DFT results

1. trigonal V₂PtBaO₈ in P-3: DFT-r2SCAN density of states effective mass for electrons 12 m_0, effective density of states for electrons at room temperature 1e+21 per cm³, spacing of the two lowest CBs 0.06 eV, m_h* 5.3 m_0, effective hole mass for density of states calculations 12 m_0, VB effective density of states at room temperature 1.1e+21 per cm³
2. monoclinic OsLaSr₂O₆ in P2₁/c: DFT-r2SCAN density of states effective mass for electrons 2.1 m_0, effective density of states for electrons at room temperature 7.6e+19 per cm³, gap to the next-higher conduction band in the same spin channel 0.32 eV, m_h* 3.4 m_0, effective hole mass for density of states calculations 4.6 m_0, VB effective density of states at room temperature 2.4e+20 per cm³